Computed values

Cr2Nb2C3 (I4/mmm) was studied in GGA-PBEsol, where its lattice constant a equals 4.190 Å, its c-axis lattice parameter equals 8.575 Å, its calculated density equals 7.188 g cm⁻³ and its average nearest-neighbor distance ⟨d<sub>NN</sub>⟩ equals 2.045 Å.

Within GGA-PBE, cubic SrTiO<sub>3</sub> (biaxial ε<sub>∥</sub> = +1%, (001) plane) is found to have a minimum optical phonon frequency ω<sub>min</sub> at the Γ point (imaginary modes negative) of -185.6 1/cm and a mean electronic dielectric constant ε<sub>∞</sub> of 6.386. In the lab, unstrained SrTiO3 (perovskite, Pm-3m) shows an electronic permittivity of 5.2.

SiCO<sub>4</sub> (P6<sub>3</sub>mc) was studied in GGA-PBEsol, where its V/N equals 13.5 Å^3/atom.

HfTiSi2O8 (Pmmm) was studied in r²SCANh, where its calculated band-gap energy equals 2.86 eV.